Calculated properties

Mg8PbAg16Ge7Se32 (P-4, no. 81), (100) surface
functional: r2SCAN meta-GGA
remark: may be polar
E_surf: 0.43 J m-2